First-principles data

[GGA-PBEsol] cubic potassium lithium sulfide (KLiS) [#216] (remark: doubtful: the cell and its end members may not have kept one structure): excess enthalpy over a mechanical mixture of Fm3̄m Li₂S and Fm3̄m K₂S = 241.0 meV atom⁻¹